Computed values

GGA-PBEsol gives GeZrO3 in P4mm an onset of the high-absorption region (α ≥ 10/μm) of 3.257 eV, a 589 nm reflectivity of 22.08 %, an index of refraction n for 589 nm light of 2.773, an optical extinction coefficient at a wavelength of 589 nm of 0.004, an index of refraction n for 193 nm light of 2.187 and an optical extinction coefficient at a wavelength of 193 nm of 1.819.

r²SCAN predicts that Au2AgSn4 in R-3m (at 1.5 GPa) has a D(E) averaged from about 0.2 eV below to about 0.2 eV above E_F of 0.377 states/eV per atom.

GGA-PBEsol predicts that SnGe8C in R3m has a ΔE_f of 0.32 eV/atom.

MACE-MPA-0 (machine-learned potential) gives Ce2CoNiN in #123 (remark: without LO-TO splitting) a highest phonon wavenumber at q = 0 (without LO–TO splitting) of 619 1/cm.

PET-OMat-S (machine-learned potential) predicts that WCoNi6 in #123 has a V/N of 11.4 A^3/atom.

MS1 gives BaLa4Y4 in I4/mmm (remark: doubtful: it includes the strain energy of another functional's geometry) a ΔE_f of 0.12 eV/atom.

SevenNet-l3i5 (machine-learned potential) gives Ir7Ge in #225 a V/N of 14.5 A^3/atom.

TASK predicts that LiTiPtGa in #216 has an electron band mass of 0.72 m_0.

WC gives Ca3MgZn3 in #44 a D(E) averaged from about 0.2 eV below to about 0.2 eV above E_F of 0.734 states/eV per atom.

GGA-PBEsol predicts that CrGaBr2F in #123 (without spin polarization) has a unit-cell parameter a of 5.087 Å, a unit-cell edge length c of 3.765 Å, a calculated density of 5.122 g/cm3 and an avg. NN distance r_NN of 2.403 Å.

r²SCAN+D3(BJ) gives TeAsBr in #156 (remark: doubtful: two programs disagree under rev-vdW-DF2) an electron band mass of 0.25 m_0.

r²SCAN predicts that Ag2InSbSe4 in #67 has a V/N of 23.2 A^3/atom.

LMBJ predicts that SiGeO4 in I-4 (+1.8% shear strain between [100] and [001]) (remark: doubtful) has a hole effective mass (harmonic mean over directions) of 7.112 m_0.

LDA (VWN) predicts that FePt2Ni in #123 (biaxially strained by -0.75% in the (001) plane) has a total magnetic moment per atom of 1.14 Bohr magnetons per atom.

BLYP gives HfWMn4 in #164 a D(E) averaged from about 0.4 eV below to about 0.4 eV above E_F of 1.456 states/eV per atom.

MS-B86bl gives Mg5ZrTa3 in #15 a calculated E_gap of 0.00 eV.